With HSE06, we obtain for Zr4Ti3SnO16 (space group #25) a calculated band gap Eg of 3.5 eV.
Calculations on Ga2Al3Sb5(100) surface (space group #119) (6.5 Å film) with HISS yield a calculated band gap Eg of 0.7 eV.